Simulation summary

Q: What does DFT (r2SCAN) give for pyrite FeS$_{2}$ [Pa$\bar{3}$, no. 205]?
A: The shear modulus is 145 GPa and the Young's modulus is 332 GPa.
Experiment gives FeS2 (Pa-3) a shear modulus of 125.7 GPa (pyrite, 298 K, isotropic average) and a Young's modulus of 299.9 GPa (pyrite).

Q: What does r2SCAN+U+rVV10 give for FeWCl$_{6}$ [Pmma, no. 51]?
A: The shear modulus is 7 GPa and the Young's modulus is 18 GPa.

Q: What does r2SCAN+U give for YCu3CrTc3O12 [R-3]?
A: The shear modulus is 101 GPa and the Young's modulus is 264 GPa.

Task: estimate the DFT (r2SCAN) result for AlBO$_{3}$ [I$\bar{4}$m2, no. 119].
Answer: shear modulus 225 GPa and Young's modulus 537 GPa

Task: estimate the DFT (r2SCAN) result for Fe$_{4}$Rh$_{3}$Ir$_{9}$ [P4/mmm, no. 123].
Answer: shear modulus 166 GPa and Young's modulus 418 GPa

Task: estimate the DFT-PBEsol result for MgCoN [Pnma].
Answer: shear modulus 69 GPa and Young's modulus 181 GPa

Q: What does r2SCAN+rVV10 give for GaSnSb [P6$_{3}$/mmc, no. 194]?
A: The shear modulus is 28 GPa and the Young's modulus is 71 GPa.

Q: What does DFT (r2SCAN) give for V$_{2}$RuSi$_{6}$ [Cccm, no. 66]?
A: The shear modulus is 160 GPa and the Young's modulus is 380 GPa.